Computed values

## ZnAlPS in R3m
DD-r2SCANH with spin-orbit coupling results
DD-r²SCANH direct–fundamental gap difference Eg,dir − Eg: 0.16 eV